Simulation summary

Al2Ni9Pd (P4/mmm); LDA; magnetic moment 0.20 μB per atom
ordered Zr0.5Ti0.5Se2, 2D slab, in-plane εxx = εyy = +2%; PBEsol; mean in-plane stress, positive in tension 1.378 N/m